Simulation summary

- rhombohedral NaZnSH (R3̄m): r2SCAN static dielectric constant 9